Simulation summary

polar orthorhombic Hf0.5Zr0.5O2 whose cation sites are 3.12% Ga and 3.12% Sc, with 1.56% of the O sites vacant to compensate, unstressed, one Hf15Zr15GaScO63 SQS, uniform polarization inversion, SA-type oxygen displacement across the cation planes, Pbcm structure on the path by HSE06 on r²SCAN+rVV10 geometries (remark: not checked against measurements) -> energy barrier for polarization reversal 165.3 meV per formula unit